DFT results

We ran r2SCAN on ScIn in P4/mmm and found that its unscreened Drude plasma frequency ħω_p is 4.05 eV, its lowest unscreened intraband plasma energy over electric-field directions is 3.81 eV, its first (lowest) plasmon energy is 13.03 eV, its opaque-surface solar absorptance α<sub>sol</sub> is 47 %, its light transmittance τ<sub>v</sub> of a 10 nm layer is 26 % and its width of the hyperbolic region is 0.00 eV.

We ran r2SCAN on Ca4AgAu3 in Pmm2 and found that its unscreened Drude plasma frequency ħω_p is 4.56 eV, its lowest unscreened intraband plasma energy over electric-field directions is 3.96 eV, its first (lowest) plasmon energy is 8.17 eV, its plasmonic figure of merit −ε′/ε″ at 633 nm is 0.63, its opaque-surface solar absorptance α<sub>sol</sub> is 36 % and its light transmittance τ<sub>v</sub> of a 10 nm layer is 45 %.

We ran r2SCAN on Ni<sub>2</sub>Ga<sub>2</sub>Ge in P-3m1 and found that its unscreened Drude plasma frequency ħω_p is 5.12 eV, its lowest unscreened intraband plasma energy over electric-field directions is 3.80 eV, its first (lowest) plasmon energy is 16.47 eV, its plasmonic figure of merit −ε′/ε″ at 633 nm is 0.07, its opaque-surface solar absorptance α<sub>sol</sub> is 43 % and its light transmittance τ<sub>v</sub> of a 10 nm layer is 24 %.

We ran r2SCAN on Mg<sub>7</sub>Sn in P-6m2 and found that its unscreened Drude plasma frequency ħω_p is 5.80 eV, its lowest unscreened intraband plasma energy over electric-field directions is 5.66 eV, its first (lowest) plasmon energy is 11.62 eV, its plasmonic figure of merit −ε′/ε″ at 633 nm is 1.9, its opaque-surface solar absorptance α<sub>sol</sub> is 15 % and its light transmittance τ<sub>v</sub> of a 10 nm layer is 18 %.

We ran r2SCAN on Ba<sub>2</sub>Zn<sub>3</sub>In<sub>4</sub>Al in P-4m2 and found that its unscreened Drude plasma frequency ħω_p is 4.74 eV, its lowest unscreened intraband plasma energy over electric-field directions is 3.36 eV, its first (lowest) plasmon energy is 10.74 eV, its plasmonic figure of merit −ε′/ε″ at 633 nm is 0.13, its opaque-surface solar absorptance α<sub>sol</sub> is 40 % and its light transmittance τ<sub>v</sub> of a 10 nm layer is 23 %.

When La<sub>6</sub>SiAs<sub>2</sub>S<sub>3</sub> in C2/m is calculated with r²SCAN+rVV10, the unscreened Drude plasma frequency ħω_p is 3.58 eV, the lowest unscreened intraband plasma energy over electric-field directions is 3.49 eV, the first (lowest) plasmon energy is 11.94 eV, the opaque-surface solar absorptance α<sub>sol</sub> is 66 %, the light transmittance τ<sub>v</sub> of a 10 nm layer is 58 % and the width of the hyperbolic region is 0.00 eV.

We ran r2SCAN on TbNiGa2 in Cmcm and found that its unscreened Drude plasma frequency ħω_p is 4.00 eV, its lowest unscreened intraband plasma energy over electric-field directions is 3.15 eV, its first (lowest) plasmon energy is 14.43 eV, its plasmonic figure of merit −ε′/ε″ at 633 nm is 0.30, its opaque-surface solar absorptance α<sub>sol</sub> is 44 % and its light transmittance τ<sub>v</sub> of a 10 nm layer is 27 %.

When Mg6Ag2Al in Immm is calculated with r2SCAN, the unscreened Drude plasma frequency ħω_p is 4.91 eV, the lowest unscreened intraband plasma energy over electric-field directions is 4.66 eV, the first (lowest) plasmon energy is 10.46 eV, the plasmonic figure of merit −ε′/ε″ at 633 nm is 1.7, the opaque-surface solar absorptance α<sub>sol</sub> is 17 % and the light transmittance τ<sub>v</sub> of a 10 nm layer is 21 %.